Relaxed structures from a DFT study of these cases:
- C on O's site with added H near the interface of amorphous SiO2 on amorphous InGaZnO4
- C on O's site near the interface of amorphous SiO2 on amorphous InGaZnO4

They can include metastable forms and reference structures, such as a clean host or a free molecule. Learned potentials proposed many of the starting structures, and made any amorphous part.

A periodic cell (CGa20HIn20O149Si35Zn20, charge +2, net moment 1 μB), relaxed in r2SCAN:
246
Lattice="11 0 0 0 11 0 0 0 26.3236" pbc="T T T"
O 6.821 4.614 0.016
O 7.441 10.001 0.097
Si 9.109 10.096 0.153
O 6.646 1.96 0.465
O 4.578 3.821 0.528
O 1.393 7.581 0.527
Zn 8.798 2.204 0.643
Zn 0.342 5.773 0.569
Ga 6.175 0.227 0.735
O 2.158 2.662 0.667
O 9.511 0.492 0.776
In 5.271 5.865 0.815
O 2.159 10.618 0.817
O 9.411 6.069 0.929
O 9.677 8.937 1.184
O 6.344 7.661 1.31
Ga 0.439 8.628 1.785
Zn 2.98 4.017 1.942
In 8.358 7.364 2.03
In 2.046 1.178 2.139
O 9.027 3.318 2.209
O 1.037 4.788 2.157
Zn 5.164 8.872 2.521
O 5.949 10.723 2.494
O 3.251 8.383 2.64
O 4.395 5.411 2.672
Ga 10.71 3.616 2.84
O 0.361 1.904 3.078
O 10.863 7.38 3.085
O 0.744 9.97 3.08
O 5.951 2.781 3.219
Zn 7.841 2.577 3.482
O 3.034 2.758 3.455
O 3.234 0.182 3.574
O 8.131 8.532 3.72
Ga 5.65 4.511 3.758
O 7.142 5.645 3.848
Zn 3.849 6.938 3.807
Ga 2.466 9.562 3.777
Zn 7.393 10.277 3.808
Zn 0.878 5.91 3.916
In 4.998 1.128 4.059
In 10.534 0.392 4.177
O 8.506 0.864 4.196
O 5.271 8.168 4.448
O 10.487 4.534 4.478
In 9.973 8.203 4.799
O 2.485 6.257 4.926
Zn 6.914 7.349 5.08
Ga 2.59 2.426 5.194
In 8.555 4.918 5.34
O 6.242 10.878 5.302
O 4.9 4.621 5.447
O 7.464 3.153 5.516
O 2.338 9.25 5.572
O 10.115 10.029 5.707
O 1.272 1.131 5.784
O 4.133 1.744 5.922
O 8.681 6.913 5.887
C 0.057 1.758 6.147
O 0.253 7.122 6.078
Zn 5.137 9.296 6.059
In 7.798 1.14 6.266
O 2.01 3.79 6.311
Ga 3.299 5.14 6.316
Zn 0.017 3.703 6.38
Ga 1.95 7.68 6.47
H 10.496 1.063 6.76
Ga 5.73 3.634 6.829
O 6.323 7.947 7.061
O 9.634 4.794 7.269
In 2.063 10.622 7.3
O 3.154 6.621 7.384
O 6.178 1.917 7.505
Ga 10.071 6.698 7.47
O 4.201 10.155 7.489
Ga 4.606 0.946 7.715
O 6.805 4.928 7.669
Zn 10.009 10.019 7.692
O 7.939 10.685 7.839
O 4.125 4.092 7.861
Ga 7.555 8.834 8.078
O 8.789 2.167 8.159
O 9.316 8.258 8.205
O 1.623 8.74 8.165
O 2.882 1.351 8.398
Zn 5.708 6.474 8.393
O 0.339 0.112 8.532
Ga 2.646 3.19 8.547
Ga 8.166 3.933 8.534
O 0.443 6.301 8.737
O 0.802 3.353 8.911
Zn 10.502 1.801 9.133
Ga 7.167 1.144 9.195
In 2.379 7.084 9.373
O 5.311 0.566 9.541
O 4.523 7.562 9.508
Ga 10.903 4.827 9.621
O 7.003 3.009 9.822
O 6.968 8.85 9.815
O 9.045 4.922 9.86
In 4.927 9.531 9.912
Zn 0.987 9.635 9.974
O 3.449 3.113 10.344
Zn 5.32 3.748 10.455
O 6.187 5.677 10.572
O 3.253 5.751 10.707
O 2.978 10.106 10.722
O 7.857 0.501 10.79
In 3.156 1.129 10.871
O 10.417 10.242 10.906
O 9.906 2.344 11.149
O 1.435 8.054 11.12
In 8.498 9.459 11.099
Ga 7.969 5.719 11.208
O 0.532 4.982 11.34
Ga 4.752 6.634 11.344
Zn 2.381 4.278 11.531
O 8.9 7.234 11.689
In 7.857 2.392 11.756
Ga 10.689 0.785 11.905
O 1.342 1.585 11.89
O 4.836 8.44 12.031
O 5.75 2.521 12.167
In 0.292 6.88 12.414
Zn 10.462 3.839 12.48
O 7.831 4.423 12.527
In 2.751 8.938 12.73
O 3.633 1.156 12.965
O 7.665 9.411 13.023
O 4.646 5.612 13.081
O 9.943 0.012 13.439
Si 5.152 1.536 13.393
O 2.289 6.857 13.409
O 5.959 0.127 13.462
O 2.474 4.159 13.467
Ga 5.804 9.138 13.537
O 10.264 5.495 13.621
Zn 8.559 7.765 13.627
O 10.455 8.352 13.687
O 1.391 10.161 13.743
O 8.242 2.036 13.944
In 1.95 2.067 13.941
O 10.842 2.643 13.944
In 6.153 4.189 13.885
Si 3.19 5.585 13.909
Zn 7.895 0.115 13.982
Si 10.869 9.845 14.163
O 6.581 7.634 14.411
O 4.11 9.239 14.47
O 5.234 2.511 14.65
Si 9.511 2.518 14.877
Si 9.794 5.427 15.165
O 8.666 6.611 15.388
O 9.13 3.984 15.455
O 3.463 5.651 15.494
O 6.432 5.201 15.579
Si 7.004 6.667 15.65
O 10.377 9.976 15.723
O 2.085 2.006 15.924
Si 4.078 9.722 16.043
O 9.822 1.535 16.111
O 0.057 5.671 16.111
O 5.396 10.659 16.167
O 7.903 10.861 16.329
O 2.754 10.52 16.482
Si 9.528 0.026 16.612
O 4.38 3.741 17.049
Si 3.588 5.128 17.026
Si 2.443 1.005 17.113
O 6.684 7.348 17.071
O 4.299 8.495 17.053
Si 6.508 0.232 17.171
O 6.292 1.817 17.394
O 2.084 4.973 17.633
Si 0.577 5.56 17.628
Si 5.278 7.507 17.874
O 3.758 1.424 17.987
Si 4.932 2.539 17.95
O 4.441 6.135 17.971
O 1.219 0.936 18.176
O 0.569 7.075 18.21
O 9.846 10.845 18.168
O 10.555 4.645 18.498
O 6.487 10.509 18.613
Si 10.868 0.784 19.031
O 10.05 2.166 19.261
O 5.732 8.102 19.319
O 5.3 3.111 19.43
O 2.581 8.222 19.534
Si 1.146 7.475 19.653
Si 10.287 3.674 19.765
Si 5.872 9.648 19.835
O 4.352 10.044 20.263
O 3.054 4.019 20.426
O 0.189 0.109 20.456
O 1.358 6.112 20.483
O 0.146 8.469 20.451
O 0.581 3.619 20.714
Si 4.635 3.892 20.666
O 9.057 4.225 20.709
Si 3.307 8.937 20.801
O 5.167 5.416 20.855
Si 1.732 4.665 21.062
O 6.749 9.866 21.168
Si 0.565 9.793 21.302
O 2.151 9.695 21.645
O 4.012 7.765 21.695
O 4.892 3.089 22.048
Si 4.952 6.498 22.034
Si 8.756 4.056 22.289
O 6.445 7.007 22.367
O 7.474 3.122 22.523
O 1.861 4.871 22.655
O 10.794 9.831 22.709
Si 6.724 10.432 22.702
O 6.04 0.894 22.82
Si 6.055 2.488 22.981
O 10.081 3.492 23.017
O 8.848 8.091 22.995
O 8.453 5.473 23.14
O 8.294 10.668 23.083
O 4.304 5.725 23.341
Si 7.74 6.969 23.282
Si 9.404 9.563 23.443
O 6.025 9.398 23.706
Si 2.848 5.2 23.868
O 5.756 2.917 24.526
Si 10.509 3.463 24.578
O 2.919 3.82 24.732
O 2.235 6.444 24.744
O 0.702 2.406 24.807
O 7.367 6.993 24.886
O 9.68 9.636 25.038
O 2.972 1.044 25.06
O 2.708 9.196 25.081
O 10.818 4.964 25.171
Si 2.228 2.483 25.375
O 9.092 3.155 25.352
In 8.62 5.287 25.54
In 5.987 8.579 25.545
Si 2.613 7.691 25.708
Si 3.11 10.603 25.846
Si 5.899 3.262 26.09
O 4.185 7.374 26.142
O 4.728 10.393 26.232

A periodic cell (CGa20HIn20O149Si35Zn20, charge +2, net moment 1 μB), relaxed in r2SCAN:
246
Lattice="11 0 0 0 11 0 0 0 26.3236" pbc="T T T"
Si 9.252 10.142 0.104
O 7.553 10.018 0.181
O 4.588 10.305 0.204
O 6.651 1.932 0.396
O 9.691 0.596 0.53
Zn 0.419 5.799 0.546
O 1.501 7.485 0.529
Zn 8.77 2.202 0.606
O 4.573 3.789 0.564
Ga 6.178 0.2 0.669
O 2.053 2.538 0.773
In 5.346 5.836 0.894
O 1.9 10.432 0.863
O 9.521 6.03 1.006
O 6.62 7.487 1.13
O 9.946 9.075 1.15
Ga 0.83 8.806 1.843
In 8.608 7.579 1.9
Zn 2.966 3.911 1.966
In 1.707 1.058 2.239
O 9.015 3.318 2.172
O 1.032 4.803 2.217
O 5.949 10.918 2.459
Zn 4.509 9.481 2.599
O 4.257 5.475 2.664
O 2.611 8.514 2.81
Ga 10.635 3.726 2.885
O 5.921 2.956 3.134
O 10.869 7.585 3.087
O 3.372 0 3.324
O 0.582 10.299 3.295
Zn 7.779 2.649 3.433
O 0.362 2.128 3.459
O 3.068 2.585 3.46
O 8.107 8.655 3.619
Zn 3.623 7.058 3.685
Zn 7.381 10.4 3.653
Ga 5.542 4.635 3.772
Zn 0.779 6.047 3.841
In 4.901 1.316 3.913
O 6.995 5.779 3.883
Ga 2.172 9.844 4.12
O 8.471 0.974 4.202
O 5.054 8.324 4.193
O 10.303 4.68 4.509
Zn 6.796 7.577 4.81
In 9.921 8.423 4.756
In 10.553 0.811 4.869
O 2.36 6.296 4.948
Ga 2.494 2.292 5.2
O 6.069 10.898 5.16
O 4.783 4.734 5.438
In 8.339 5.119 5.375
O 7.2 3.274 5.517
O 1.599 0.713 5.574
O 2.614 9.184 5.735
O 4.206 1.911 5.924
O 8.594 7.134 5.857
Zn 4.901 9.36 5.919
O 9.916 10.127 5.888
In 7.535 1.044 6.134
H 9.011 2.906 6.052
O 0.184 7.348 6.109
O 1.847 3.734 6.156
Ga 3.151 5.088 6.244
Zn 10.98 3.996 6.328
Ga 1.932 7.655 6.507
C 9.688 2.296 6.652
Ga 5.636 3.611 6.722
O 6.187 8.06 6.893
O 9.501 5.001 7.257
O 3.128 6.549 7.398
Ga 9.969 6.891 7.447
In 2.032 10.65 7.371
O 6.183 1.915 7.572
O 4.244 10.21 7.571
Ga 4.551 1.021 7.678
O 6.669 4.958 7.651
O 4.022 4.075 7.781
Zn 9.877 10.192 7.826
O 7.81 10.807 7.881
O 9.246 2.424 7.965
Zn 5.428 6.528 8.045
Ga 7.423 8.878 7.984
O 1.665 8.758 8.24
O 9.188 8.375 8.291
O 2.855 1.396 8.419
Ga 8.106 4.076 8.501
O 0.326 0.177 8.566
Ga 2.681 3.226 8.672
O 0.376 6.386 8.705
O 0.849 3.469 8.915
Ga 6.975 1.02 9.277
Zn 10.73 1.853 9.296
In 2.349 7.059 9.4
O 4.52 7.488 9.471
Ga 10.886 4.918 9.618
O 5.17 0.606 9.65
O 7.151 2.917 9.739
O 6.866 8.926 9.733
In 4.819 9.496 9.796
O 9.039 4.905 9.879
Zn 0.985 9.589 10.009
O 3.526 3.106 10.399
Zn 5.431 3.686 10.507
O 6.198 5.544 10.69
O 3.228 5.737 10.723
O 2.957 10.061 10.732
O 7.857 0.444 10.783
In 3.24 1.086 10.877
O 10.395 10.173 10.901
In 8.465 9.366 11.026
O 9.974 2.27 11.151
O 1.442 8.006 11.161
O 0.531 4.961 11.34
Ga 7.976 5.671 11.254
Ga 4.771 6.577 11.314
Zn 2.396 4.256 11.557
O 8.866 7.208 11.68
In 7.936 2.32 11.752
Ga 10.736 0.689 11.922
O 1.384 1.51 11.862
O 4.845 8.367 12.018
O 5.829 2.443 12.13
Zn 10.473 3.807 12.493
O 7.923 4.335 12.542
In 0.36 6.822 12.48
In 2.796 8.88 12.739
O 3.683 1.136 12.962
O 7.682 9.364 12.981
O 4.667 5.542 13.087
Si 5.211 1.492 13.381
O 2.33 6.808 13.447
O 5.987 0.072 13.479
O 2.476 4.117 13.484
Ga 5.835 9.071 13.511
O 9.981 10.947 13.454
O 10.288 5.449 13.638
Zn 8.586 7.734 13.626
O 10.477 8.291 13.702
O 1.421 10.098 13.737
In 1.982 2.016 13.929
O 8.288 1.96 13.938
O 10.875 2.58 13.93
In 6.21 4.164 13.881
Si 3.228 5.526 13.932
Zn 7.926 0.045 13.971
Si 10.905 9.78 14.175
O 6.646 7.585 14.408
O 4.162 9.167 14.474
O 5.303 2.483 14.622
Si 9.55 2.445 14.879
Si 9.829 5.365 15.188
O 8.713 6.555 15.418
O 9.17 3.914 15.454
O 3.51 5.591 15.512
O 6.475 5.161 15.584
Si 7.054 6.624 15.663
O 10.415 9.902 15.731
O 2.148 1.944 15.904
O 9.86 1.455 16.108
O 0.107 5.594 16.117
Si 4.128 9.641 16.051
O 5.45 10.566 16.198
O 7.943 10.779 16.369
O 2.803 10.452 16.458
Si 9.568 10.948 16.626
O 4.426 3.667 17.034
Si 3.639 5.058 17.04
Si 2.497 0.936 17.091
O 6.719 7.311 17.075
O 4.319 8.412 17.067
Si 6.549 0.15 17.212
O 6.335 1.74 17.403
O 2.136 4.91 17.644
Si 0.62 5.471 17.639
Si 4.974 2.472 17.948
Si 5.317 7.441 17.891
O 3.803 1.354 17.976
O 4.507 6.053 17.985
O 1.265 0.862 18.134
O 0.576 6.972 18.249
O 9.909 10.741 18.172
O 10.61 4.525 18.481
O 6.505 10.451 18.669
Si 10.937 0.69 19.015
O 10.1 2.055 19.232
O 5.771 8.03 19.336
O 5.327 3.06 19.421
O 2.59 8.07 19.581
Si 10.343 3.555 19.749
Si 1.13 7.373 19.703
Si 5.872 9.572 19.877
O 4.333 9.928 20.259
O 0.3 0.04 20.435
O 3.103 4.058 20.402
O 0.148 8.411 20.46
O 1.277 6.025 20.574
O 0.645 3.494 20.694
Si 4.675 3.849 20.659
O 9.094 4.077 20.666
Si 3.321 8.805 20.832
O 5.28 5.341 20.889
Si 1.75 4.578 21.087
O 6.689 9.781 21.248
Si 0.604 9.725 21.308
O 4.033 7.645 21.732
O 2.176 9.567 21.683
O 4.883 3.002 22.02
Si 4.997 6.396 22.082
Si 8.782 3.973 22.249
O 7.471 3.08 22.522
O 6.445 6.986 22.458
O 1.905 4.705 22.686
O 10.812 9.833 22.695
Si 6.72 10.392 22.768
O 6.036 0.853 22.861
O 8.875 8.076 22.857
Si 6.05 2.451 22.983
O 10.101 3.41 23
O 8.534 5.434 22.972
O 8.303 10.642 23.062
Si 7.847 6.895 23.207
O 4.344 5.563 23.35
Si 9.412 9.523 23.391
Si 2.887 5.055 23.9
O 6.05 9.428 23.867
O 5.701 2.907 24.508
Si 10.499 3.436 24.569
O 2.319 6.343 24.732
O 2.892 3.7 24.819
O 7.581 6.929 24.826
O 0.656 2.345 24.851
O 9.654 9.529 24.986
O 2.724 9.108 25.118
O 2.889 0.927 25.213
O 10.845 4.927 25.167
O 9.059 3.181 25.32
Si 2.157 2.387 25.468
In 8.661 5.275 25.642
In 6.188 8.439 25.61
Si 2.694 7.579 25.709
Si 3.008 10.477 25.968
Si 5.875 3.246 26.073
O 4.261 7.321 26.175
O 6.815 4.576 26.31

A periodic cell (CGa20HIn20O149Si35Zn20, charge +3), relaxed in r2SCAN:
246
Lattice="11 0 0 0 11 0 0 0 26.3236" pbc="T T T"
O 6.839 4.627 0.004
O 7.535 10.044 0.133
Si 9.216 10.157 0.076
O 4.644 10.357 0.089
O 6.683 1.977 0.425
O 9.683 0.591 0.535
Zn 8.836 2.227 0.53
Zn 0.413 5.854 0.478
O 1.466 7.57 0.469
O 4.605 3.818 0.555
Ga 6.197 0.242 0.664
O 2.139 2.546 0.714
O 1.974 10.443 0.788
In 5.334 5.877 0.868
O 9.517 6.125 0.971
O 6.503 7.602 1.173
O 9.871 9.085 1.153
Ga 0.729 8.892 1.666
Zn 3.04 3.903 1.92
In 8.486 7.588 1.88
O 9.064 3.388 2.074
O 1.086 4.821 2.12
In 1.882 1.074 2.183
O 5.999 10.891 2.455
Zn 4.682 9.423 2.591
O 4.341 5.446 2.68
O 2.945 8.41 2.683
Ga 10.684 3.741 2.824
O 0.093 7.691 3.11
O 0.738 10.302 3.077
Zn 7.848 2.562 3.239
O 5.993 2.904 3.212
O 0.384 2.102 3.269
O 3.077 2.594 3.442
O 3.422 10.965 3.381
Zn 1.064 6.118 3.592
O 8.2 8.626 3.66
Zn 7.443 10.379 3.676
Ga 5.628 4.607 3.778
Zn 3.846 7.028 3.757
O 7.063 5.773 3.87
Ga 2.28 9.617 3.906
In 4.906 1.307 4
O 8.569 0.972 4.09
O 5.189 8.349 4.318
In 10.609 0.553 4.436
O 10.318 4.712 4.415
In 10.013 8.252 4.811
O 2.456 6.34 4.927
Zn 6.897 7.544 4.899
Ga 2.401 2.372 5.183
O 6.222 10.996 5.176
In 8.398 5.032 5.343
O 4.858 4.726 5.444
O 1.98 9.211 5.609
O 1.298 0.987 5.662
O 7.285 3.298 5.656
O 9.985 10.073 5.792
O 4.093 1.924 5.906
O 8.623 7.056 5.893
Zn 5.118 9.455 5.937
In 7.688 1.163 6.134
O 1.834 3.87 6.146
Zn 0.186 4.795 6.183
O 0.199 6.937 6.18
Ga 3.236 5.118 6.252
Ga 1.893 7.651 6.54
H 10.524 2.337 6.781
Ga 5.679 3.648 6.792
O 6.24 8.128 6.989
C 9.512 2.025 7.137
O 4.03 10.277 7.244
In 1.906 10.689 7.246
O 9.44 4.926 7.336
O 3.185 6.608 7.392
Ga 4.489 1.001 7.62
O 6.127 1.909 7.564
Ga 9.902 6.851 7.573
O 6.571 5.087 7.721
Zn 9.835 10.232 7.75
O 4.014 4.088 7.773
O 7.799 10.792 7.936
Zn 5.328 6.66 8.053
Ga 7.431 8.92 8.129
O 1.598 8.751 8.202
O 9.274 2.289 8.334
O 9.216 8.403 8.289
O 2.824 1.395 8.453
O 0.287 0.171 8.582
Ga 7.965 4.314 8.639
Ga 2.693 3.236 8.682
O 0.358 6.348 8.757
O 0.88 3.447 9.025
Ga 6.95 1.068 9.247
In 2.325 7.125 9.432
O 4.479 7.577 9.536
O 5.152 0.504 9.56
Zn 10.954 1.801 9.601
O 7.097 2.999 9.734
Ga 10.871 4.878 9.671
O 6.934 8.865 9.894
O 9.014 5.019 9.967
Zn 0.937 9.639 10.005
In 4.921 9.486 10.129
O 3.536 3.128 10.411
Zn 5.406 3.752 10.556
O 6.2 5.607 10.748
O 3.209 5.758 10.713
O 7.771 0.502 10.8
In 3.213 1.099 10.83
O 2.955 10.065 10.818
O 10.398 10.277 10.985
O 1.376 8.059 11.167
In 8.483 9.48 11.163
O 9.932 2.305 11.286
O 0.514 4.983 11.384
Ga 7.96 5.751 11.383
Ga 4.736 6.584 11.361
Zn 2.377 4.277 11.555
O 1.346 1.569 11.775
In 7.892 2.357 11.79
O 8.906 7.262 11.792
Ga 10.724 0.741 12.1
O 5.788 2.451 12.125
O 4.836 8.384 12.089
In 0.277 6.868 12.474
Zn 10.484 3.83 12.559
O 7.851 4.368 12.607
In 2.727 8.928 12.788
O 3.628 1.163 12.938
O 4.62 5.573 13.11
O 7.654 9.406 13.094
Si 5.155 1.514 13.371
O 2.284 6.848 13.443
O 5.929 0.096 13.486
O 2.432 4.157 13.493
Ga 5.804 9.087 13.603
O 9.907 10.942 13.555
O 10.261 5.465 13.661
Zn 8.581 7.794 13.734
O 10.491 8.311 13.799
O 1.368 10.194 13.764
O 10.87 2.531 13.948
In 6.154 4.192 13.936
Si 3.175 5.57 13.95
O 8.26 1.995 13.988
In 2 2.067 13.956
Zn 7.843 0.092 14.115
Si 10.881 9.809 14.266
O 6.604 7.581 14.455
O 4.109 9.192 14.512
O 5.219 2.506 14.614
Si 9.541 2.456 14.917
Si 9.821 5.394 15.216
O 9.2 3.931 15.491
O 3.473 5.628 15.526
O 8.686 6.567 15.453
O 6.455 5.162 15.644
Si 7.026 6.629 15.713
O 10.424 9.924 15.828
O 2.126 1.982 15.932
O 0.108 5.663 16.119
Si 4.092 9.674 16.09
O 9.846 1.48 16.153
O 5.43 10.589 16.197
O 7.923 10.816 16.366
O 2.773 10.49 16.497
Si 9.549 10.981 16.683
O 4.395 3.7 17.044
Si 2.462 0.977 17.126
Si 3.61 5.092 17.057
O 6.699 7.332 17.116
O 4.303 8.45 17.101
Si 6.522 0.183 17.217
O 6.299 1.771 17.397
Si 0.607 5.538 17.646
O 2.11 4.941 17.662
Si 5.293 7.47 17.926
O 3.772 1.392 18.007
Si 4.947 2.508 17.962
O 4.477 6.086 18.003
O 1.217 0.904 18.153
O 0.594 7.043 18.243
O 9.846 10.804 18.238
O 10.569 4.611 18.475
O 6.501 10.476 18.663
Si 10.894 0.762 19.053
O 10.065 2.136 19.247
O 5.324 3.097 19.427
O 5.751 8.066 19.366
O 2.604 8.154 19.578
Si 10.314 3.642 19.746
Si 1.149 7.446 19.695
Si 5.88 9.612 19.887
O 4.354 9.996 20.291
O 3.096 4.077 20.401
O 0.161 8.481 20.449
O 0.27 0.121 20.474
O 1.312 6.096 20.561
O 0.627 3.575 20.671
Si 4.669 3.891 20.661
O 9.078 4.186 20.671
Si 3.325 8.879 20.843
O 5.253 5.394 20.875
Si 1.749 4.636 21.068
O 6.733 9.831 21.233
Si 0.604 9.79 21.312
O 4.024 7.708 21.741
O 2.177 9.646 21.684
O 4.893 3.063 22.033
Si 4.986 6.452 22.067
Si 8.779 4.035 22.251
O 6.444 7.02 22.438
O 7.486 3.117 22.507
O 1.896 4.753 22.67
O 10.814 9.858 22.703
O 6.048 0.897 22.848
Si 6.727 10.434 22.754
O 8.871 8.099 22.871
Si 6.066 2.493 22.974
O 10.118 3.472 22.966
O 8.508 5.466 23.047
O 8.304 10.67 23.098
Si 7.819 6.944 23.229
O 4.34 5.625 23.343
Si 9.415 9.546 23.393
O 6.024 9.454 23.815
Si 2.889 5.093 23.874
O 5.749 2.94 24.513
Si 10.514 3.485 24.532
O 2.292 6.354 24.735
O 0.67 2.4 24.833
O 2.927 3.729 24.777
O 7.529 6.994 24.849
O 2.761 9.13 25.036
O 9.679 9.534 24.988
O 2.903 0.95 25.12
O 10.837 4.977 25.141
O 9.066 3.223 25.268
Si 2.19 2.413 25.407
In 8.665 5.322 25.6
In 6.109 8.51 25.58
Si 2.688 7.619 25.661
Si 3.057 10.505 25.871
Si 5.916 3.284 26.073
O 4.243 7.339 26.137

A periodic cell (CGa20HIn20O149Si35Zn20, charge +3), relaxed in r2SCAN:
246
Lattice="11 0 0 0 11 0 0 0 26.3236" pbc="T T T"
O 6.849 4.566 0.015
Si 9.272 10.097 0.112
O 4.661 10.282 0.078
O 7.58 9.982 0.185
O 6.704 1.914 0.433
Zn 8.861 2.145 0.471
Zn 0.406 5.777 0.52
O 1.477 7.473 0.464
O 9.741 0.532 0.577
O 4.616 3.743 0.579
Ga 6.21 0.173 0.662
O 2.118 2.515 0.718
O 1.998 10.393 0.809
In 5.328 5.807 0.875
O 9.502 6.057 0.964
O 6.495 7.531 1.15
O 9.936 9.016 1.167
In 8.49 7.56 1.819
Ga 0.806 8.727 1.759
O 9.072 3.327 2.011
Zn 2.997 3.863 1.953
In 1.854 1.014 2.159
O 1.053 4.756 2.163
O 5.927 10.863 2.445
Zn 4.598 9.394 2.599
O 4.294 5.394 2.679
O 2.763 8.392 2.707
Ga 10.663 3.659 2.81
Zn 7.786 2.551 3.118
O 0.008 7.553 3.114
O 0.68 10.209 3.162
O 0.393 2.039 3.296
O 5.95 2.874 3.256
O 3.384 10.921 3.364
O 3.053 2.519 3.455
O 8.099 8.606 3.572
Zn 7.385 10.364 3.64
Zn 3.724 6.976 3.687
Ga 5.569 4.574 3.82
Zn 0.805 5.93 3.797
O 6.997 5.736 3.87
O 8.485 0.972 3.991
In 4.872 1.259 4.005
Ga 2.241 9.636 3.986
O 5.073 8.306 4.289
In 10.51 0.543 4.409
O 10.336 4.576 4.465
In 9.899 8.303 4.716
Zn 6.818 7.526 4.834
O 2.392 6.222 4.911
Ga 2.341 2.236 5.174
O 6.174 10.938 5.171
In 8.423 5.064 5.311
O 4.748 4.616 5.466
O 1.235 0.831 5.708
O 7.282 3.365 5.71
O 2.424 9.147 5.702
O 9.795 10.108 5.715
O 8.57 7.078 5.81
O 3.965 1.672 5.919
Zn 5.043 9.421 5.962
In 7.651 1.126 6.09
O 1.704 3.724 6.086
O 0.146 7.316 6.137
Zn 10.785 3.66 6.329
Ga 3.1 4.973 6.285
Ga 1.929 7.493 6.304
Ga 5.687 3.694 6.836
C 9.357 2.308 6.941
O 6.21 8.101 6.956
H 0.194 1.084 7.321
In 2.066 10.589 7.293
O 9.375 5.039 7.356
O 3.07 6.542 7.391
O 6.084 1.94 7.542
Ga 9.939 6.878 7.486
O 4.205 10.21 7.525
Ga 4.471 1.029 7.697
Zn 9.769 10.165 7.659
O 3.897 3.978 7.756
O 6.487 5.096 7.812
O 7.747 10.818 7.927
O 0.044 0.563 8.138
Zn 5.323 6.677 8.072
Ga 7.382 8.935 8.093
O 9.014 2.484 8.171
O 9.168 8.407 8.25
O 1.504 8.976 8.434
O 2.749 1.332 8.496
Ga 7.988 4.336 8.617
Ga 2.579 3.175 8.719
O 0.351 6.426 8.739
O 0.752 3.462 8.966
Ga 6.942 1.141 9.225
In 2.285 7.171 9.389
Zn 10.597 1.92 9.514
O 4.429 7.624 9.493
O 5.139 0.644 9.651
Ga 10.847 4.966 9.654
O 7.047 3.055 9.754
O 6.89 8.94 9.861
O 9.002 5.033 9.989
In 4.856 9.566 9.979
Zn 1.036 9.663 10.214
O 3.483 3.169 10.41
Zn 5.366 3.815 10.533
O 6.175 5.67 10.749
O 3.191 5.82 10.712
O 10.433 10.55 10.713
O 7.814 0.582 10.758
O 2.97 10.138 10.89
In 3.249 1.163 10.951
In 8.501 9.565 11.077
O 1.427 8.064 11.241
O 9.901 2.395 11.271
Ga 4.717 6.655 11.347
O 0.506 5.025 11.371
Ga 7.943 5.82 11.354
Zn 2.369 4.339 11.571
O 8.899 7.34 11.73
In 7.844 2.427 11.783
O 1.382 1.683 11.88
Ga 10.757 0.862 12.053
O 4.843 8.439 12.057
O 5.751 2.517 12.155
In 0.33 6.875 12.521
Zn 10.439 3.904 12.555
O 7.854 4.438 12.599
In 2.786 8.943 12.83
O 3.642 1.214 13.045
O 7.675 9.477 13.011
O 4.623 5.628 13.114
Si 5.176 1.574 13.431
O 9.935 10.955 13.421
O 5.951 0.151 13.506
O 2.438 4.21 13.507
O 2.296 6.889 13.51
Ga 5.832 9.147 13.55
O 10.245 5.52 13.673
Zn 8.585 7.848 13.669
O 1.393 10.212 13.738
O 10.487 8.354 13.756
O 10.845 2.602 13.947
In 6.16 4.268 13.934
O 8.267 2.028 13.966
In 1.982 2.142 13.999
Si 3.196 5.606 13.975
Zn 7.873 0.128 14.072
Si 10.896 9.852 14.202
O 6.667 7.662 14.421
O 4.157 9.213 14.516
O 5.292 2.567 14.666
Si 9.521 2.516 14.915
Si 9.814 5.444 15.234
O 9.163 3.987 15.487
O 3.508 5.638 15.545
O 8.711 6.638 15.479
O 6.461 5.256 15.631
Si 7.052 6.714 15.7
O 10.422 9.995 15.751
O 2.12 2.043 15.972
O 9.834 1.53 16.142
O 0.12 5.662 16.124
Si 4.111 9.705 16.091
O 5.45 10.609 16.213
O 7.938 10.832 16.361
O 2.792 10.541 16.46
Si 9.559 0.019 16.655
Si 2.485 1.008 17.134
O 4.44 3.722 17.073
Si 3.641 5.105 17.075
O 6.691 7.425 17.089
O 4.279 8.487 17.119
Si 6.548 0.194 17.228
O 6.338 1.782 17.407
O 2.135 4.943 17.665
Si 0.628 5.528 17.65
Si 5.293 7.51 17.921
O 3.805 1.407 18.006
Si 4.987 2.516 17.974
O 4.5 6.114 18.008
O 1.256 0.905 18.177
O 9.888 10.798 18.198
O 0.613 7.027 18.262
O 10.59 4.59 18.467
O 6.521 10.489 18.678
Si 10.918 0.743 19.049
O 10.077 2.111 19.242
O 5.373 3.083 19.445
O 5.764 8.077 19.367
O 2.627 8.14 19.598
Si 10.331 3.618 19.736
Si 1.179 7.419 19.714
Si 5.9 9.617 19.899
O 4.374 9.994 20.313
O 3.123 4.032 20.382
O 0.27 0.083 20.466
O 0.185 8.442 20.478
O 1.353 6.061 20.566
O 0.649 3.543 20.652
Si 4.695 3.871 20.669
O 9.096 4.161 20.662
O 5.257 5.382 20.878
Si 3.347 8.87 20.86
Si 1.779 4.592 21.056
O 6.759 9.812 21.244
Si 0.618 9.765 21.322
O 2.193 9.639 21.694
O 4.046 7.699 21.76
O 4.915 3.046 22.044
Si 5.002 6.435 22.077
Si 8.801 4.007 22.243
O 6.465 6.996 22.443
O 7.507 3.09 22.508
O 1.933 4.681 22.658
O 10.829 9.842 22.713
O 6.066 0.869 22.849
Si 6.75 10.408 22.768
O 10.147 3.448 22.947
O 8.89 8.075 22.884
Si 6.088 2.465 22.979
O 8.532 5.438 23.039
O 8.324 10.646 23.121
Si 7.842 6.914 23.233
O 4.361 5.594 23.347
Si 9.436 9.52 23.411
O 6.05 9.43 23.833
Si 2.91 5.05 23.866
O 5.769 2.893 24.522
Si 10.536 3.439 24.515
O 2.292 6.321 24.688
O 0.693 2.352 24.811
O 2.945 3.696 24.789
O 7.547 6.947 24.85
O 2.754 9.079 25.05
O 9.706 9.502 25.004
O 2.922 0.909 25.144
O 9.076 3.159 25.228
O 10.85 4.917 25.155
Si 2.204 2.376 25.411
In 8.669 5.257 25.59
Si 2.683 7.557 25.65
In 6.109 8.451 25.58
Si 3.065 10.454 25.882
Si 5.926 3.224 26.086
O 4.235 7.271 26.137
